{"formula": "CoPd3Si4", "sg": "Pm", "case": "-2.4% biaxial strain in the (001) plane", "xc": "PBEsol", "maximum first-shell Si–neighbour separation r_max [angstrom]": 2.762, "strain perpendicular to the (001) plane [%]": 2.624}
{"formula": "In2Si2O7", "sg": "C2/m", "case": "ε_[100] = -2.4%, uniaxial", "xc": "PBEsol", "maximum first-shell Si–neighbour separation r_max [angstrom]": 1.648, "mean transverse strain ε_trans [%]": 0.856}
{"formula": "NbW3Si8", "sg": "Cmmm", "case": "ε_[010] = -1%, uniaxial", "xc": "PBEsol", "maximum first-shell Si–neighbour separation r_max [angstrom]": 2.644, "mean transverse strain ε_trans [%]": 0.207}
{"formula": "C54 TiSi2", "sg": "Fddd", "case": "+1% uniaxial strain along [001]", "xc": "PBE", "maximum first-shell Si–neighbour separation r_max [angstrom]": 2.797, "mean transverse strain ε_trans [%]": -0.143}
{"formula": "IrPtGeSi", "sg": "Pm", "case": "-3% biaxial strain in the (001) plane", "xc": "PBE", "maximum first-shell Si–neighbour separation r_max [angstrom]": 2.841, "strain perpendicular to the (001) plane [%]": 3.186}
{"formula": "W2MoSi6", "sg": "Fmmm", "case": "ε_[010] = +0.8%, uniaxial", "xc": "PBE", "maximum first-shell Si–neighbour separation r_max [angstrom]": 2.657, "mean transverse strain ε_trans [%]": -0.136}
{"formula": "CoPd3Ge2Si2", "sg": "Pm", "case": "pressure: 9 GPa", "xc": "r2SCAN", "maximum first-shell Si–neighbour separation r_max [angstrom]": 2.648, "volume strain εV [%]": -4.859}
{"formula": "Ni2GeSi", "sg": "Pmc21", "case": "-1% biaxial strain in the (100) plane", "xc": "PBE", "maximum first-shell Si–neighbour separation r_max [angstrom]": 2.788, "strain perpendicular to the (100) plane [%]": 1.218}
{"formula": "GeSi2O6", "sg": "C2", "case": "(010)-plane biaxial strain: +1.2%", "xc": "PBE", "maximum first-shell Si–neighbour separation r_max [angstrom]": 1.648, "strain perpendicular to the (010) plane [%]": -0.410}
{"formula": "ordered Ge0.8Si0.2", "sg": "C2/m", "case": "(100)-plane biaxial strain: +1.6%", "xc": "PBE", "maximum first-shell Si–neighbour separation r_max [angstrom]": 2.472, "strain perpendicular to the (100) plane [%]": -0.689}
{"formula": "Ge5Si", "sg": "Imm2", "case": "-0.75% biaxial strain in the (001) plane", "xc": "r2SCAN", "maximum first-shell Si–neighbour separation r_max [angstrom]": 2.406, "strain perpendicular to the (001) plane [%]": 0.521}
{"formula": "Hf3SiO8", "sg": "Immm", "case": "ε_[010] = +0.8%, uniaxial", "xc": "PBEsol", "maximum first-shell Si–neighbour separation r_max [angstrom]": 1.910, "mean transverse strain ε_trans [%]": -0.092}
{"formula": "ordered Sn0.25Si0.75O2", "sg": "C2", "case": "pressure: 6 GPa", "xc": "PBEsol", "maximum first-shell Si–neighbour separation r_max [angstrom]": 1.641, "volume strain εV [%]": -23.33}
{"formula": "CeNiSi2", "sg": "Cmcm", "case": "-3% biaxial strain in the (001) plane", "xc": "PBE", "maximum first-shell Si–neighbour separation r_max [angstrom]": 2.405, "strain perpendicular to the (001) plane [%]": 2.050}
{"formula": "orthorhombic tridymite (SiO2)", "sg": "C2221", "case": "+1.5% uniaxial strain along [010]", "xc": "PBEsol", "maximum first-shell Si–neighbour separation r_max [angstrom]": 1.621, "mean transverse strain ε_trans [%]": -0.206}
{"formula": "ZrNbTa2Si4", "sg": "Pmmm", "xc": "PBEsol", "maximum first-shell Si–neighbour separation r_max [angstrom]": 3.033}
{"formula": "ZnSiO3", "sg": "Cm", "case": "ε_[001] = -1%, uniaxial", "xc": "PBEsol", "maximum first-shell Si–neighbour separation r_max [angstrom]": 1.862, "mean transverse strain ε_trans [%]": 0.548}
{"formula": "RuCoNi2Si8", "sg": "P2/m", "case": "(001)-plane biaxial strain: -1%", "xc": "LDA", "maximum first-shell Si–neighbour separation r_max [angstrom]": 2.916, "strain perpendicular to the (001) plane [%]": 0.877}
{"formula": "Ti2NbVSi4", "sg": "Pmmm", "case": "(001)-plane biaxial strain: +1.5%", "xc": "PBE", "maximum first-shell Si–neighbour separation r_max [angstrom]": 2.953, "strain perpendicular to the (001) plane [%]": -1.482}
{"formula": "CoNi3GeSi3", "sg": "Pm", "case": "-2.4% biaxial strain in the (001) plane", "xc": "LDA", "maximum first-shell Si–neighbour separation r_max [angstrom]": 2.646, "strain perpendicular to the (001) plane [%]": 2.502}
{"formula": "ordered Sn0.5Si1.5GeC", "sg": "Pmm2", "xc": "r2SCAN", "maximum first-shell Si–neighbour separation r_max [angstrom]": 2.303}
{"formula": "ordered Si0.5Ge0.5", "sg": "Cm", "case": "(001)-plane biaxial strain: +1%", "xc": "PBE", "maximum first-shell Si–neighbour separation r_max [angstrom]": 2.456, "strain perpendicular to the (001) plane [%]": -0.405}
{"formula": "TiIrSi", "sg": "Pnma", "case": "+2.4% uniaxial strain along [010]", "xc": "PBEsol", "maximum first-shell Si–neighbour separation r_max [angstrom]": 2.731, "mean transverse strain ε_trans [%]": -0.747}
{"formula": "ordered Sn0.25Ge0.5Si0.25O2", "sg": "P2/m", "case": "(001)-plane biaxial strain: +0.5%", "xc": "PBEsol", "maximum first-shell Si–neighbour separation r_max [angstrom]": 1.859, "strain perpendicular to the (001) plane [%]": -0.565}
{"formula": "TiVSi4", "sg": "Amm2", "xc": "PBE", "maximum first-shell Si–neighbour separation r_max [angstrom]": 3.040}
{"formula": "Y2AlSi2", "sg": "Immm", "case": "(001)-plane biaxial strain: +0.75%", "xc": "r2SCAN", "maximum first-shell Si–neighbour separation r_max [angstrom]": 2.645, "strain perpendicular to the (001) plane [%]": -0.423}
{"formula": "ordered Sn0.5Si0.5O2", "sg": "P2_1", "case": "ε_[100] = +1.2%, uniaxial", "xc": "r2SCAN", "maximum first-shell Si–neighbour separation r_max [angstrom]": 1.634, "mean transverse strain ε_trans [%]": -0.174}
{"formula": "ordered Zr0.25Ti0.75Si", "sg": "Pm", "case": "(001)-plane biaxial strain: -3%", "xc": "PBE", "maximum first-shell Si–neighbour separation r_max [angstrom]": 2.885, "strain perpendicular to the (001) plane [%]": 2.865}
{"formula": "Si2CN4", "sg": "Aea2", "case": "(001)-plane biaxial strain: -1.2%", "xc": "PBEsol", "maximum first-shell Si–neighbour separation r_max [angstrom]": 1.725, "strain perpendicular to the (001) plane [%]": 0.376}
{"formula": "Si2CGe", "sg": "Cm", "case": "-1.5% biaxial strain in the (001) plane", "xc": "rVV10", "maximum first-shell Si–neighbour separation r_max [angstrom]": 2.507, "strain perpendicular to the (001) plane [%]": 3.692}
{"formula": "ordered TiSi0.5Ge0.5", "sg": "Pmmm", "case": "(001)-plane biaxial strain: -1.5%", "xc": "PBEsol", "maximum first-shell Si–neighbour separation r_max [angstrom]": 2.894, "strain perpendicular to the (001) plane [%]": 1.968}
{"formula": "ordered TiSi0.75Ge0.25", "sg": "P2/m", "case": "(100)-plane biaxial strain: -1%", "xc": "r2SCAN", "maximum first-shell Si–neighbour separation r_max [angstrom]": 2.998, "strain perpendicular to the (100) plane [%]": 1.049}